Simulation summary

[hybrid DFT (HSE06)] SnSe (P21/m): calculated energy band gap = 0.58 eV; vs experimental value: SnSe (phase not stated): band gap 0.9 eV (indirect, bulk)
[PET-MAD-S 1.6 (machine-learned potential)] Pt2CaSb2 (P4/nmm): highest Γ-point phonon frequency of the simulation cell = 199.8 1/cm
[DFT (r2SCAN)] HgMgCd4Se4Te2 (Pmn21), superlattice period 2 + 2: formation enthalpy = -0.71 eV atom⁻¹
[rev-vdW-DF2] PbAt2, sheet, two layers, turned 180°, At over At: electron affinity = 4.06 eV
[PET-MAD-S 1.6 (machine-learned potential)] CdLaSi (I41md): elastic modulus C44 = 29.80 GPa, highest Γ-point phonon frequency of the simulation cell = 287.7 1/cm, isotropic Poisson ratio (VRH) = 0.314, polycrystalline longitudinal sound velocity = 4.277 km s⁻¹, speed of sound (shear waves, polycrystal) = 2.227 km s⁻¹, Debye temperature (elastic) = 253.1 K
[SCAN] ordered MgSnSb0.5P0.5As (P1), superlattice period 1 + 1 (remark: doubtful: it includes the strain energy of another functional's geometry): formation enthalpy = -0.30 eV atom⁻¹
[SevenNet-l3i5 (machine-learned potential)] InNb2Ta (P2/m), superlattice period 1 + 1: bulk modulus K = 157 GPa
[DFT (r2SCAN)] BaGaSb (P3m1): calculated energy band gap = 0.28 eV